Formula  Theory  Remark  Area-normalized resistance [fΩ m²]  Mean electron reflection probability for incidence from the (12 -11 5) grain [%]  Mean electron reflection probability for incidence from the (16 -3 -5) grain [%]  Landauer conductance divided by cross-sectional area [×10¹⁵ S/m²]
the asymmetric 46.4° grain boundary (12 -11 5)/(16 -3 -5) (Σ29) in fcc Cu  PBEsol + Landauer transport  the same calculation in r2SCAN missed its lab check  0.180  17.3  16.8  0.9474